## CaV2O6 (C2/m)
PBE results
static dielectric constant ε_0: 11.6
experiment: static permittivity = 10.2 (monoclinic, ceramic, microwave frequency, 95.5% dense)

## ordered AlP0.8As0.2 (#82), -2% biaxial strain in the (001) plane
PBEsol results
static dielectric constant ε_0: 10.7

## CsO (#71), +3% uniaxial strain along [001]
PBEsol results
static dielectric constant ε_0: 7.8

## SnGe2Si3N8 (Pm), -1% uniaxial strain along [001]
PBE results
static dielectric constant ε_0: 10.3